DFT results

[MACE-MPA-0+D3(BJ) (machine-learned potential)] CsLiSnBr2Cl4 in C2: polycrystalline shear modulus in the Voigt-Reuss-Hill approximation = 3.82 GPa, Young's modulus (Voigt–Reuss–Hill average) = 10.29 GPa, highest Γ-point phonon frequency of the simulation cell = 306.1 cm^-1, mixing enthalpy with respect to P312 CsLiSnCl6 and P312 CsLiSnBr6 = 0.104 meV atom⁻¹, Poisson's ratio (Voigt–Reuss–Hill average) = 0.346, polycrystalline longitudinal elastic wave velocity vl = 2.282 km s⁻¹